Calculated properties

amorphous SiO2 with 4.1 OH per nm², etch step (*O)2Si(OH)2 + H2O(g) + NH3(g) → (*O)Si(OH)3 + *OH + NH3(g) (H2O breaking the Si-O back bond, with NH3 as the proton's relay; once the site has reacted with 1 H2O), at the Si that starts bonded to O at 1.61, O at 1.63, O at 1.63 and O at 1.63 Å, whose 1.63 Å bond breaks, 1.45 nm² cell | rev-vdW-DF2//r2SCAN+rVV10 (remark: not checked against measurements; one patch of a glass that a learned potential made; one site of one small amorphous model; the surface is metastable, as it has a lower form) | coadsorption energy E$_{coads}$ of both reactant molecules (negative = bound) -1.57 eV | ΔE (separated reactants → separated products) -0.21 eV | ΔE$_{rxn}$ (separated reactants → separated products, best site found) -0.39 eV | reaction energy ΔE$_r$ (free reactants to adsorbed products, desorption excluded) -0.77 eV | desorption energy E$_{des}$ of the volatile product 0.56 eV
amorphous InGaZnO4 (cooled at 3 K/ps), O atom (of a hydroxyl; neighbours Ga at 1.94 Å (which has 6 O), Ga at 2.07 Å (5 O), Zn at 2.50 Å (5 O); H at 0.972 Å; 0.97 Å from the defect) at interstitial H (charge -1; as a hydroxyl; nearest metals Ga at 2.4 Å, Ga at 2.5 Å, Zn at 2.5 Å, Ga at 2.6 Å and In at 2.7 Å) | HSE06 on r2SCAN geometries (remark: such values missed their lab check; a learned potential made the glass; metals trap two of the electrons, and in HSE06 such forms are almost never as stable as charge +1; includes a lasting rearrangement of the glass) | oxygen-17 quadrupolar coupling C_Q -6.28 MHz | asymmetry parameter of the nuclear quadrupole interaction 0.60
β-Si$_3$N$_4$ (0001) surface with NH$_2$ and NH densities of 6.0 and 6.0 nm⁻², respectively, reaction N-H* + CoCp2 → N-Co(C5H5)* + CpH (first ligand exchange), A = 1.50 nm² per surface cell | transition-state theory on rev-vdW-DF2//r2SCAN+rVV10 (remark: r2SCAN+rVV10 missed its lab check on barriers; a spin crossing wasn't calculated) | log10 k (s⁻¹) for barrier crossing from the adsorbed state, 100 °C -13.1 | log10 k (s⁻¹) for barrier crossing from the adsorbed state, 200 °C -7.7 | log10 k (s⁻¹) for barrier crossing from the adsorbed state, 300 °C -4.2 | log10 k (s⁻¹) for barrier crossing from the adsorbed state, 400 °C -1.8
monoclinic HfO$_2$($\bar{1}$11) hydroxylated to 2.3 bridged and 2.3 terminal OH groups/nm², surface Hf atom (bonded to 6 O and H; 1.6 Å below the adsorbate-free surface's top heavy atom) beside reacted SiH3Cl (split into SiH3 (on Hf and O) and Cl (on Hf)), at a coverage of 0.76/nm² | PBEsol ΔSCF on r2SCAN+rVV10 geometries (remark: its lab check passed, but had no case like this; other products may be lower; less sure for a transition metal in a compound) | Hf 4f7/2 BE shift from the substrate signal 0.16 eV
gas-phase dipolar dissociation e⁻ + NbBr → Nb⁺ + Br⁻ + e⁻ | PBE0-D3(BJ)//ωB97X-D3(BJ) (remark: not checked against measurements; an atom's spin-orbit lowering may be too small) | minimum energy thermochemically required for the reaction at 0 K 7.47 eV
Cu(111) with Cr in a quarter of its top layer | GGA-PBEsol (remark: the added element's arrangement is assumed) | E$_{vac}$ − E$_F$ 4.7 eV
bixbyite In$_2$O$_3$ [Ia$\bar{3}$, cubic], H in an interstitial position, charge +1, C1 symmetry, atom: the defect's H, with 1 O as neighbours | r2SCAN meta-GGA | Einstein wavenumber ν̃_E in the stiffest direction with the remaining atoms held fixed 3194 cm-1 | single-atom vibrational frequency along the axis of intermediate stiffness with all other atoms frozen 1022 cm-1 | lowest vibrational wavenumber from the single-atom partial Hessian (all other atoms frozen) 857 cm-1
4H-SiC [P6$_3$mc, hexagonal], C vacancy adjacent to Si on the C site, 4H polytype, charge -1, spin 1/2, on the quasi-cubic site of C and the quasi-cubic site of C, about C1 symmetry, nucleus: Si with 4 C at 1.89 to 1.90 Å, 6.07 Å from the atom with the most spin | PBEsol on HSE06 geometries | Voronoi spin population of the atom 0.021 electrons
CH$_2$CHCHCH$_2$* dissociation to CH$_2$CHCCH$_2$* + H* at the (111) surface of iridium | rev-vdW-DF2 (remark: this method missed its lab check) | forward activation barrier from the adsorbed reactant 0.27 eV | transition-state energy referenced to the vapour-phase reactant -2.16 eV
MoOCl$_4$* dissociation to MoCl$_4$* + O* at the (111) surface of molybdenum | harmonic transition-state theory on optB88-vdW//rev-vdW-DF2 (remark: the same calculation in rev-vdW-DF2 missed its lab check on barriers; it probably has a faster way to split; only an estimate, as no saddle converged; a reactant or product has no intact minimum) | log10 of the backward rate constant in site⁻¹ s⁻¹ at 300 °C and unit coverages 7.4
Hf(OMe)4 adsorbed on Ru(0001), with a quarter layer of O in hcp hollows (2×2), adsorbed as the whole molecule, 0.99 per square nanometre | vdW-DF2 (remark: not checked against measurements; counts from the monomer, though the vapour can be largely dimers) | ΔE$_{ads}$ (negative means binding) -1.82 eV
an extra La atom in hydrogenated amorphous silicon carbonitride (SiCN:H) with 39% H, charge +3, Fermi level at mid-gap, mean over cells' lowest sites | PBEsol on r2SCAN geometries (remark: not checked against measurements; the glass is a bond-switching model; the glass settled further in some cells) | incorporation energy with respect to bulk La 2.08 eV | E$_{sol}$ (ref. free La atom) -2.67 eV
La2Al2I [P63/mmc], r2SCAN structure | LAK + Boltzmann transport with a constant relaxation time (remark: the same calculation in r2SCAN missed its lab check on Hall coefficients for a constant mean free path; without dispersion, so weakly bound layers or chains may lie too far apart; the mean Hall coefficient's sign depends on the scattering that is assumed; so anisotropic that a polycrystal's value can lie far from the mean) | weak-field ordinary Hall coefficient at 295 K with the magnetic field along the a axis 0.718 ×10⁻¹⁰ m³/C | ordinary part of the weak-field Hall coefficient at 295 K for H//c (R$_H$ < 0 if electron-like) -3.42 ×10⁻¹⁰ m³/C | ordinary ⟨R$_H$⟩ (295 K, B → 0, orientation average) -0.662 ×10⁻¹⁰ m³/C
amorphous In-Ga-Zn-O (In:Ga:Zn = 4:1:1), Ga atom (bonded to 4 O; 3.91 Å from the defect) at interstitial H (charge -1; as a hydroxyl; nearest metals In at 2.4 Å, In at 2.4 Å, In at 2.5 Å, In at 2.9 Å and Ga at 3.0 Å) | r2SCAN meta-GGA (remark: not checked against measurements; a learned potential made the glass; metals trap two of the electrons, and in HSE06 such forms are almost never as stable as charge +1; includes a lasting rearrangement of the glass; without the cell's charged background, about 0.2 eV higher per unit of positive charge; with the core hole its sign may differ) | initial-state ΔBE(Ga 1s) vs. the Ga mean in the defect-free film -0.08 eV | Ga 1s binding energy shift without final-state effects, relative to the same atom in the absence of the defect -0.15 eV
beta-Ga$_2$O$_3$, vanadium-for-Ga substitution, 4i lattice site, nearest-neighbour shell of 6 O atoms, mean separation 2.00 Å | DD-RSH-CAM (remark: this method missed its lab check on levels) | emission linewidth at 300 K for electron capture by the +1 charge state 0.78 eV
gas-phase oxidative addition WCp2 + HCl → WHCp2Cl | ωB97M-V//ωB97X-D3(BJ) (remark: this method missed its lab check on activation energies; strong spin-orbit coupling is left out) | H(TS) − H(separated reactants) at 298 K on the singlet (S = 0) surface 26.2 kJ/mol
indium zinc oxide (amorphous, 1 In per 3 Zn), H atom (neighbours In at 1.83 Å (which has 4 O), Zn at 1.86 Å (3 O); nearest O at 2.56 and 2.76 Å) at an O vacancy holding two H (charge +1; as two H on metals; the missing O was bonded to 1 In and 3 Zn; nearest metals In at 1.9 Å, Zn at 2.1 Å, Zn at 2.2 Å, Zn at 2.4 Å and In at 3.3 Å) | LAK on r2SCAN geometries (remark: a learned potential made the glass; the structure isn't a minimum in HSE06; this form is never the stable one in HSE06) | ¹H a$_{iso}$ 7.2 MHz | ¹H HFCC (smallest-magnitude principal component) 5.5 MHz | ¹H A-tensor principal value (middle by absolute value) 5.9 MHz | largest-magnitude eigenvalue of the ¹H hyperfine matrix 10.3 MHz
the gas-phase ion-pair formation e⁻ + PbF3 → PbF2⁺ + F⁻ + e⁻ | B2GP-PLYP-D3(BJ)//ωB97X-D3(BJ) (remark: not checked against measurements) | minimum energy thermochemically required for the reaction at 0 K 9.48 eV
Si, F in an interstitial position adjacent to C in an interstitial position, charge -1, atom: F with 1 Si at 1.67 Å, part of the defect | r2SCAN ΔSCF (remark: such values missed their lab check, which had only other elements; one k-point can split like atoms by about 0.3 eV) | F 1s core-level binding energy shift relative to interstitial F in charge state +1 -2.85 eV | initial-state term of ΔE$_B$(F 1s) (reference: interstitial F, defect charge +1) -2.66 eV | F 1s XPS shift due to final-state effects (referenced to interstitial fluorine in the +1 charge state) -0.19 eV
InAs, B-for-As substitution, defect charge -2, concentration 1e20 cm⁻³, carrier-phonon scattering not included | PBEsol (partly with r2SCAN force constants) + T-matrix and Boltzmann transport (remark: the same calculation in r2SCAN missed its lab check on dopants that give free carriers; the defect's scattering is probably a little low; the host's gap nearly or wholly closes in this functional) | 200 K lattice thermal conductivity 23.0 W/m-K | 400 K lattice thermal conductivity 11.2 W/m-K | 600 K lattice thermal conductivity 7.14 W/m-K
transition state (MoCl$_5$ + Si(OOH)(OSiH$_3$)$_3$ → Mo(OOSi(OSiH$_3$)$_3$)Cl$_4$ + HCl, gas phase), doublet path; second reactant: a molecular model of a hydroperoxide; surface modeled: silica | ωB97X-D3(BJ) (remark: another of the model's groups binds in the highest saddle, which may lie too low) | forming H–Cl bond length 1.50 Å | H–Cl Mayer bond order (forming bond) 0.58
single Cu adatom on the Ta(110) surface alloy with 25 at.% W in the outermost layer | transition-state theory on PBEsol with r2SCAN+rVV10's prefactor (remark: not checked against measurements; the added element's arrangement is assumed) | k$_{hop}$ per path along the easiest direction (T = 25 °C) 2000 s⁻¹ | k$_{hop}$ per path along the easiest direction (T = 100 °C) 120000 s⁻¹ | k$_{hop}$ per path along the easiest direction (T = 250 °C) 1.3e+07 s⁻¹ | k$_{hop}$ per path along the easiest direction (T = 400 °C) 1.8e+08 s⁻¹
Pt(PF$_3$)$_3$ + Si$_2$H$_6$ → Pt(SiH$_3$)$_2$(PF$_3$)$_3$ (gas phase, oxidative addition) | ωB97M-V//ωB97X-D3(BJ) (remark: this method missed its lab check on activation energies) | H(TS) − H(separated reactants) at 298 K on the singlet (S = 0) surface 13.2 kJ/mol
gas-phase oxidative addition Rh(EtCp) + SiH2Cl2 → Rh(SiH2Cl)(EtCp)Cl | ωB97X-D3(BJ) | q(Rh) (Hirshfeld, product) 0.28 e
bare NiSi (010) substrate (Pnma axes, b < a, c), C atom (bonded to 3 H and N; one of 4 alike) of intact adsorbed SiH2(NMe2)2, at a coverage of 0.89/nm² | RPBE ΔSCF on r2SCAN+rVV10 geometries (remark: not checked against measurements; the thin slab distorts; the surface is metastable, as it has a lower form; the hole is probably overscreened in this small cell; a charge-transfer final state, so the main line may lie higher) | core-level C 1s binding-energy shift (relative to C bonded to 3 H and N in gaseous SiH2(NMe2)2, after adding the adsorbate-free surface's work function) -0.12 eV
sinoite (Si$_2$N$_2$O), Fe-for-Si substitution, charge +1, spin 3/2, about C1 symmetry, nucleus: Si with 1 O at 1.61 Å and 3 N at 1.71 to 1.76 Å, 3.14 Å from the atom with the most spin | r2SCAN on HSE06 geometries (remark: the ground state is unsure) | Voronoi spin population of the atom 0.014 electrons
GaN, Mn-for-Ga substitution, charge state -1, 5 unpaired electrons, free-carrier scattering neglected, directionally averaged | r2SCAN + T-matrix and Boltzmann transport (remark: this method missed its lab check on dopants that give free carriers; the defect's scattering is probably a little low; leaves out scattering by the defect's spin or reorientation) | phonon thermal conductivity at 300 K and a defect density of 1 × 10¹⁷ cm⁻³ 240 W/m-K | 300 K lattice thermal conductivity at a defect density of 1E18 cm-3 239 W/m-K | phonon contribution to the thermal conductivity at 300 K with 1 × 10¹⁹ defects per cm³ 229 W/m-K | lattice thermal conductivity κ$_L$ (300 K, 1e20 defects/cm³) 170 W/m-K | lattice thermal conductivity at 300 K for a defect concentration of 1 × 10²¹ cm⁻³ 75.3 W/m-K
gaseous SiF2Cl, name: chlorodifluorosilyl radical | ωB97X-D3(BJ) | center-to-ligand Si-F separation 1.590 Å | silicon–chlorine distance 2.035 Å | bond angle ∠(Cl–Si–F) 109 deg | angle between two Si–F bonds 107 deg
ScAg2In [Fm-3m] | PBEsol + Boltzmann transport with electron-phonon scattering (remark: the same calculation in r2SCAN missed its lab check) | ρ$_{ph}$(295 K) 19.4 μΩ-cm | electron mean free path at 295 K, ρλ/ρ$_{ph}$ 7.57 nm
halite-type Al$_{0.67}$Sc$_{0.33}$N with lanthanum replacing 2.08% of the host cations, fully relaxed, single Al$_{31}$Sc$_{16}$LaN$_{48}$ SQS | r2SCAN+rVV10 (remark: this method missed its lab check) | relative energy (wurtzite phase = 0) 158.8 meV per formula unit
the gas-phase reaction SnCl3(OEt) → SnCl3 + OEt | r2SCAN-D4//PBE0-D3(BJ) (remark: not checked against measurements) | bond dissociation enthalpy at 298 K 275.4 kJ/mol
the gas-phase reaction Ta(O)Et3 → Ta(O)HEt2 + C2H4 | CCSD(T)//PBE0-D3(BJ) (remark: not checked against measurements) | ΔH$_{rxn}$ at 298 K 121.5 kJ/mol